Calculated properties

According to PET-OMAD-S (machine-learned potential), Ge3STe2 in P-3m1, No. 164 has a V/N of 23.4 A^3/atom.